Calculations on a single Au adatom on Co(0001) under 1.5% of biaxial compression with RPBE (remark: not checked against measurements) yield a lowest-barrier direction's hop activation energy of 0.066 eV. Calculations on the aqueous cleavage of the Ga-As bond of Ga(OH)2(H2O)-AsH2 (a cluster model of GaAs) by water (1 further explicit water, in pure water, hydrolysis) with PBE0-D3(BJ)/SMD//B3LYP-D4 (remark: this method missed its lab check; the metal has fewer neighbors than in many solids, so may react far more easily than its film; the metal may hold too few waters; ωB97M-V's barriers on metals are below measured ones) yield a log10(k$_{Eyring}$/s⁻¹) per bond at 25 °C in pure water of 1.1. With DFT (r2SCAN), we obtain for the complex formed by an oxygen dopant on a nitrogen site and a boron dopant on an aluminum site (ON–BAl) in w-AlN (q = 0, point group Cs) a mean B–N distance (defect B to 3 N neighbours) of 1.604 Å, a mean O–Al distance (defect O to 3 Al neighbours) of 1.826 Å and a net spin magnetic moment of 1 μ_B. With HSE06 on r2SCAN geometries, we obtain for an O atom (bonded to 2 Ga and 1 Zn; 2.87 Å from the defect) at interstitial H (charge -1; as a hydroxyl; nearest metals Zn at 2.5 Å, Ga at 2.5 Å, Zn at 2.6 Å, Ga at 2.8 Å and Ga at 3.0 Å) in amorphous Ga-Zn oxide (Ga:Zn = 5:1) (remark: such values missed their lab check; a learned potential made the glass; metals trap two of the electrons) a C_Q(¹⁷O) of 5.74 MHz. Calculations on rock-salt AlN co-doped with 12.5 at.% In and 12.5 at.% Y (cation basis) (zero stress, one Al$_{36}$In$_6$Y$_6$N$_{48}$ special quasirandom structure (SQS)) with r2SCAN+rVV10 yield an average AIM (Bader) charge of Al of 2.52 e, an average AIM (Bader) charge of Y of 1.99 e, an average AIM (Bader) charge of In of 1.67 e and an average AIM (Bader) charge of N of -2.34 e. Calculations on the aqueous oxidation of the Si-Sb bond of SiH2(OH)-SbH2 (a cluster model of antimony-doped silicon) by ClO⁻ (concerted oxidation with 3 additional explicit waters, etchant concentration 1 mol L⁻¹) with ωB97M-V/SMD//B3LYP-D4 (remark: this method missed its lab check) yield a ΔG(separated reactants → reactant complex) at 25 °C of 21.0 kJ/mol, a Gibbs energy of the transition state relative to the separated reactants (Si-O forms, Sb-O forms, Si-Sb breaks and O-Cl breaks, 25 °C) of 35.6 kJ/mol and a relative Gibbs energy of the post-reaction complex (25 °C, separated reactants as zero) of -386.5 kJ/mol. With DFT (r2SCAN), we obtain for an O atom (bonded to 2 Ga and 1 Zn; 3.22 Å from the defect) at an O vacancy holding one H (charge -1; as H on metal; the missing O was bonded to 1 In and 2 Ga; nearest metals Ga at 1.9 Å, Ga at 1.9 Å, Zn at 3.0 Å, Ga at 3.1 Å and Ga at 3.2 Å) in amorphous 1:2:1 indium-gallium-zinc oxide (remark: such values missed their lab check; a learned potential made the glass; it may ionize in a larger cell; metals trap two of the electrons, and in HSE06 such forms are almost never as stable as charge +1; includes a lasting rearrangement of the glass) a C_Q(¹⁷O) of -5.01 MHz and an asymmetry parameter η of the electric field gradient tensor of 0.84. With ωB97M-V//ωB97X-D3(BJ), we obtain for the gas-phase dissociative electron attachment e⁻ + Ti(GeH3)(NMe2)3 → Ti(NMe2)3 + GeH3⁻ (remark: not checked against measurements) a thermodynamic threshold energy at 0 K of 0.73 eV. Calculations on the complex formed by a zirconium dopant on a silicon site and a zirconium dopant on a silicon site (ZrSi–ZrSi) in alpha-quartz SiO$_2$ (charge -1, spin 1/2, about C1 symmetry, nucleus: O with 1 Si at 1.59 Å and 1 Zr at 1.97 Å, 1.97 Å from the atom with the most spin) with PBEsol on HSE06 geometries (remark: a lower, rearranged state exists) yield an isotropic part of the ¹⁷O hyperfine tensor of -14.3 MHz, an A$_{dip}$(¹⁷O) (A∥ = A$_{iso}$ + 2A_dip) of -2.34 MHz, an eQV_zz/h at the ¹⁷O nucleus of -2.46 MHz and a Voronoi atomic spin population ρ of 0.022 electrons. Calculations on the gas-phase dissociation BMe3(NHMe2)⁺ → BMe3 + HNMe2⁺ with ωB97M-V//ωB97X-D3(BJ) (remark: not checked against measurements) yield a dissociation energy (T = 0 K) of 0.73 eV. Calculations on a rhodium dopant on an aluminum site (RhAl) in α-Al$_2$O$_3$ (No. 167) (charge -3, spin 1/2, about C1 symmetry, nucleus: Rh with 3 O at 2.05 to 2.12 Å and 1 Al at 2.29 Å, part of the defect and with the most spin) with hybrid DFT (HSE06) (remark: this charge is never the stable one) yield a Voronoi atomic spin population ρ of 0.849 electrons, a N$_s$↑ − N$_s$↓ in the atom's PAW sphere of 0.001 electrons, a net p-electron spin within the atom's projector augmented-wave sphere of 0.012 electrons and a N$_d$↑ − N$_d$↓ in the atom's PAW sphere of 0.794 electrons. Calculations on F-precovered Ir(211) (14.6 F per nm²) with adsorbed NH$_3$ (cell cross-section 1.09 nm^2) with rev-vdW-DF2 (remark: this method missed its lab check on clean surfaces; the layer has a lower arrangement that the search missed) yield an adsorption energy (negative values indicate binding) of -2.81 eV. Calculations on an O atom (bonded to C; one of 3 alike) of intact adsorbed Cr(CO)6 on (0001) face of ruthenium with 25% of its hcp hollows filled by oxygen in a 2×2 superstructure (surface coverage 0.99 nm⁻²) with r2SCAN ΔSCF on r2SCAN+rVV10 geometries (remark: not checked against measurements; at best metastable, as a reacted form is lower) yield a ΔBE(O 1s) vs. O bonded to C in Cr(CO)$_6$(g) (adsorbate-free surface work function Φ added) of -1.76 eV, an O 1s BE shift, initial-state part (adsorbate-free surface WF added, reference: O bonded to C in gas-phase Cr(CO)$_6$) of 0.42 eV and an O 1s BE shift due to final-state effects, referenced to O bound to C in Cr(CO)$_6$ vapor (WF of the adsorbate-free surface added to the BE) of -2.18 eV. With HSE06 on r2SCAN geometries, we obtain for an O atom (neighbours Ga at 1.86 Å (which has 4 O), In at 2.12 Å (6 O), In at 2.14 Å (5 O); 2.58 Å from the defect) at interstitial H (charge -1; as H on metal; nearest metals In at 1.8 Å, In at 1.8 Å, Ga at 3.0 Å, Ga at 3.1 Å and In at 3.3 Å) in amorphous ternary oxide containing indium and gallium in a mole ratio of 2 to 1 (remark: such values missed their lab check; a learned potential made the glass; usually not the lowest form at this charge) a C_Q(¹⁷O) of 4.63 MHz and an asymmetry parameter η of the electric field gradient tensor of 0.17. With DFT (r2SCAN), we obtain for Ga on Si's site near the interface of Si3N4 on the polar faces of GaN (4.0 Å into the amorphous Si3N4 from interface 1, the Ga face, (0001), of GaN against Si3N4, at a site bonded to 4 N, Fermi level at the VBM of GaN, against α-Ga and Si) (remark: one site in one model; its rebonding leaves an atom further out short of a bond; not checked against measurements) a ΔH$_f$ (q = +1) of 3.58 eV. With optB88-vdW//rev-vdW-DF2, we obtain for SiH$_2$I$_2$/Cl-covered δ-Ni$_2$Si(100) (b < a < c, Ni-terminated, 5.7 Cl/nm²) (cell cross-section 1.05 nm^2) (remark: the same calculation in rev-vdW-DF2 missed its lab check on clean surfaces; an adsorbed state may be short-lived; it may split as it lands; an adsorbate has partly split) an adsorption energy difference from the bare surface (positive if weaker) of 1.03 eV. Calculations on the reaction Sn(NH3)* + 4 F* → Sn vacancy + SnF4(NH3)(g) at a top Sn atom (originally bonded to 5 O and 1 F) on fluorinated (110) face of rutile-phase SnO$_2$ carrying 9.3 fluorine atoms per square nanometer (1.29 nm^2 surface supercell) with rev-vdW-DF2//r2SCAN+rVV10 (remark: not checked against measurements; a state may be metastable; sensitive to the slab's thickness) yield an energy change on desorption of the etch product of 4.40 eV. Calculations on F-43m InP containing 6.1×10²⁰ cm⁻³ of Sn_P defects (3.12% of P sites) (neutral dopants periodically arranged on sites of -43m symmetry, undoped lattice constants from r2SCAN+rVV10) with DFT (r2SCAN) (remark: not checked against measurements) yield a mean nearest-neighbour distance of tin of 2.710 Å, a deviation of the tin position from the ideal site of 0.00 Å and a mean nearest-neighbour distance at the substitution site in the pristine host of 2.549 Å. With HSE06 on r2SCAN geometries, we obtain for an O atom (bonded to 2 In and 2 Zn; 2.54 Å from the defect) at an O vacancy with one H 3.4 Å away (charge -1; as H on metal; the missing O was bonded to 3 In and 1 Zn; the metals nearest to the vacant site are In at 1.7 Å, In at 2.0 Å, In at 2.4 Å, In at 2.5 Å and Zn at 3.7 Å) in amorphous ternary oxide containing indium and zinc in a mole ratio of 5 to 1 (remark: such values missed their lab check; a learned potential made the glass; the structure isn't a minimum in HSE06; it may ionize in a larger cell; metals trap two of the electrons, and in HSE06 such forms are almost never as stable as charge +1) a C_Q(¹⁷O) of -2.03 MHz. Calculations on splitting of Al(CH$_3$)$_3$F* into co-products Al(CH$_3$)$_2$F* and CH$_3$* on the (321) face of molybdenum with harmonic transition-state theory on r2SCAN+rVV10//rev-vdW-DF2 (remark: the same calculation in rev-vdW-DF2 missed its lab check on barriers; a bond is so stretched that an adsorbate may be little more than its pieces) yield a log10 of the rate constant of the forward reaction in s⁻¹ at 200 °C of 12.7, a log10 of the rate constant of the forward reaction in s⁻¹ at 300 °C of 12.7 and a log10 of the rate constant of the forward reaction in s⁻¹ at 400 °C of 12.8. Calculations on the second intermediate in the aqueous cleavage of the Si-O bond of SiF3-OSn(OH)3 (a cluster model of a silicate of Sn) by acid hydrolysis with H3O⁺ (3 further explicit waters, etchant at 1 mol/L, associative path; at this point: adduct) with ωB97M-V/SMD//B3LYP-D4 yield a Si(central)–O(leaving) Wiberg index of 0.48, an intrinsic atomic orbital partial charge on the central silicon atom of 2.03 e and a charge of the departing O atom in the intrinsic atomic orbital basis of -0.84 e. With ωB97X-D3(BJ), we obtain for the gas-phase reaction CpRh(C4H6) + PH$_3$ → Rh(CH$_2$CHCHCH$_2$)(PH$_2$) + C5H6 an entropy of activation at 298 K with respect to the free reactants (singlet channel, 1 bar standard state) of -151.4 J/(mol K) and a zero-point energy correction to the activation enthalpy from separated reactants (singlet pathway) of -2.9 kJ/mol. With DFT (r2SCAN), we obtain for an In atom (bonded to 5 O; 3.54 Å from the defect) at an O vacancy holding two H (charge 0; as two H on metals; the missing O was bonded to 1 In, 1 Ga and 1 Zn; nearest metals Ga at 1.7 Å, Zn at 2.1 Å, In at 2.2 Å, Zn at 3.4 Å and Ga at 3.5 Å) in amorphous 2:1:2 indium-gallium-zinc oxide (remark: not checked against measurements; a learned potential made the glass; with the core hole its sign may differ) an initial-state ΔBE(In 1s) vs. the In mean in the defect-free film of -0.20 eV and an initial-state indium 1s core-electron binding energy minus that of the same atom without the defect of -0.01 eV. With hybrid DFT (HSE06), we obtain for a cobalt dopant on a titanium site (CoTi) in rutile (TiO$_2$) (charge +2, spin 3/2, about Cs symmetry, nucleus: O with 3 Ti at 1.91 to 2.01 Å, 4.36 Å from the atom with the most spin, mean of 2 alike) (remark: a lower, rearranged state exists) a net p-electron spin within the atom's projector augmented-wave sphere of 0.013 electrons. With ωB97X-D3(BJ), we obtain for the reactant complex of the gas-phase ligand exchange GeH2Cl2 + AlH3 → GeH3Cl + AlH2Cl (singlet) an Al-Cl bond distance (bond that forms during the reaction) of 2.46 Å and an Al–Cl Mayer BO (bond made in the reaction) of 0.41. With DFT (r2SCAN), we obtain for an O atom (neighbours Ga at 1.86 Å (which has 5 O), Ga at 1.89 Å (5 O), In at 2.11 Å (5 O)) in amorphous 1:4:1 indium-gallium-zinc oxide (defect-free, melt-quenched sample 7) (remark: not checked against measurements; a learned potential made the glass) an initial-state ΔBE(O 1s) vs. the O mean in the defect-free film of -0.29 eV. Calculations on an N atom (in C4H12NSi; bonded to 2 C and Si, and to Ta of the surface) of reacted SiMe2(NMe2)2 (split into C4H12NSi (on Ta), C2H5N (on Ta) and H (on Ta)) on pristine tantalum (110) substrate (surface coverage 0.81 nm⁻²) with RPBE ΔSCF on r2SCAN+rVV10 geometries (remark: its lab check passed, but had no case like this; other products may be lower) yield a binding energy of the N 1s photoemission line (zero at the Fermi level, calibrated using one measured line) of 399.09 eV. With r2SCAN+rVV10, we obtain for RP-phase Sr$_5$Ti$_4$O$_{13}$ with 2 Sn_Ti per 2 f.u. (lowest arrangement found, stress-free, space group Aea2, the ideal Ruddlesden-Popper cell's axes a ≤ b) (remark: not checked against measurements; functionals disagree on whether it's polar; its symmetry isn't settled; includes local shifts around the defects) a mean Ti polar displacement ⟨u$_a$⟩ of 0.000 Å, a mean Ti polar displacement along the b axis of 0.000 Å, a mean Ti polar displacement ⟨u$_c$⟩ of 0.008 Å and an ionic dipole moment per unit volume from formal charges of 0.0 μC/cm². Calculations on the reaction SiClF3* → SiF3* + Cl* on Si-terminated HfSi(210) (axes b < c < a) with RPBE//rev-vdW-DF2 (remark: the reactant is unbound in this method, so this means little) yield a transition-state energy relative to the adsorbed reactant of 0.39 eV. Calculations on an additional Cl atom in a-Mo$_2$C (without quantum tunnelling, averaged across cells) with r2SCAN + harmonic transition-state theory (remark: not checked against measurements; a site's energy may be too low, if the glass itself settled; a most stable site has a host atom moved to another place, and a lower one may have been missed; an unconverged hop may be higher; the glass itself settled at a site, which makes this unsure; mostly host atoms move at a saddle, so the prefactor is poor; for H in metallic glasses such barriers are mostly above the measured ones; a learned potential made the glass; may be off by several orders of magnitude) yield a log10 of the diffusion coefficient in m²/s at 25 °C of -66.4, a log10 of the diffusion coefficient in m²/s at 100 °C of -54.4 and a log10 of the diffusion coefficient in m²/s at 400 °C of -33.2. With r2SCAN+rVV10 with HSE06 band edges, we obtain for Nb on Ge's site in Ge4SeS3 (P-1) (an ordered alloy, on the 2i site with 3 S neighbours at a mean 2.44 Å) (remark: a charge may not be stable) a highest stable charge q of 2 e and a lowest thermodynamically stable charge state of -2 e. With hybrid DFT (HSE06), we obtain for a Si DB backed by three O atoms near the Si$_{0.75}$Ge$_{0.25}$(001)/SiO$_2$ interface, Si$_{0.75}$Ge$_{0.25}$ strained to Si (3.6 Å into the amorphous SiO2 from interface 2, total charge 0, reaction: Si• + HCl → Si-Cl + H) (remark: one path at one site in one model; an end point may not be fully relaxed; not checked against measurements) an E(separated products) − E(separated reactants) of -0.37 eV.